Simulation summary

- wurtzite zinc oxide (P63mc), zinc-site palladium, charge +2, spin 1, about C3v symmetry, nucleus: Zn with 4 O at 1.94 to 2.01 Å, 3.37 Å from the atom with the most spin, mean of 6 alike: DD-PBE0 on HSE06 geometries quadrupole coupling eQVzz/h of ⁶⁷Zn 16.9 MHz, net spin on the atom (in its Voronoi cell) 0.009 electrons